First-principles data

Q: What does rev-vdW-DF2 give for single H atom adsorbed on Rh(111) with 1.9 preadsorbed hexafluoroacetylacetonate ligands per nm² (1.57 nm² cell, hfac: hexafluoroacetylacetonate)?
A: The Bader net charge Q$_{ads}$ is -0.13 e, the change in surface work function after adsorption is 0.00 eV and the highest harmonic vibrational frequency of the adsorbate is 1130 cm-1.